Computed values

r²SCAN ΔSCF on r²SCAN+rVV10 geometries run on SiO2(101) (α-cristobalite, single SiOH: 4.9 nm⁻²), surface O atom (bonded to Si, and to Hf of the adsorbate; 0.4 Å below the adsorbate-free surface's top heavy atom) beside the adsorbed product of the step O-Hf(NEt2)3* → O-Hf(NEt2)(NEtCHMe)* + HNEt2 (earlier: Hf(NEt2)4 binds at O-H and loses NEt2 as HNEt2), coverage 0.61 × 10¹⁴ cm⁻² (remark: its lab check passed, but had no case like this; the product may have lower forms) finished: BE(O 1s) relative to E_vac of the surface prior to adsorption (single-line experimental calibration) = 536.22 eV, ΔBE(O 1s) vs. the substrate peak = -1.75 eV, ΔBE_initial(O 1s) vs. substrate peak = -1.09 eV, final-state contribution to the O 1s core-level shift relative to the substrate peak = -0.66 eV
HSE06 ΔSCF on r²SCAN+rVV10 geometries run on monoclinic HfO2(-111) hydroxylated to 2.3 bridged and 2.3 terminal OH groups/nm², surface O atom (bonded to Hf, and to C of the adsorbate; level with the adsorbate-free surface's top heavy atom) beside intact adsorbed acetylacetone (enol), coverage 0.76 × 10¹⁴ cm⁻² (remark: its lab check passed, but had no case like this; at best metastable, as a reacted form is lower; a bond of the surface opens) finished: BE(O 1s) relative to E_vac of the surface prior to adsorption (single-line experimental calibration) = 535.78 eV, ΔBE(O 1s) vs. the substrate peak = 0.58 eV
PBEsol ΔSCF on r²SCAN+rVV10 geometries run on non-crystalline Al2O3 carrying 7.2 OH per nm² of surface, surface O atom (bonded to H and 2 Al; donating an H bond to O; 3.4 Å below the adsorbate-free surface's top heavy atom) beside reacted HF (split into F (on Al) and H (on O)), coverage 0.90 × 10¹⁴ cm⁻² (remark: its lab check passed, but had no case like this; one small patch, and a learned potential made the glass; the surface is metastable, as it has a lower form; other products may be lower) finished: BE(O 1s) relative to E_vac of the surface prior to adsorption (single-line experimental calibration) = 537.03 eV, ΔBE(O 1s) vs. the substrate peak = 0.99 eV
r²SCAN ΔSCF on r²SCAN+rVV10 geometries run on non-crystalline InGaZnO4 carrying 6.9 OH per nm² of surface, surface O atom (bonded to Ga, and to Si of the adsorbate; 0.6 Å below the adsorbate-free surface's top heavy atom) beside the adsorbed product of the step O-H* + Si(OEt)4 → O-Si(OEt)3* + EtOH, coverage 0.86 × 10¹⁴ cm⁻² (remark: its lab check passed, but had no case like this; one small patch, and a learned potential made the glass; the surface is metastable, as it has a lower form; the product may have lower forms) finished: BE(O 1s) relative to E_vac of the surface prior to adsorption (single-line experimental calibration) = 535.86 eV, ΔBE(O 1s) vs. the substrate peak = 1.31 eV, ΔBE_initial(O 1s) vs. substrate peak = 0.15 eV, final-state contribution to the O 1s core-level shift relative to the substrate peak = 1.16 eV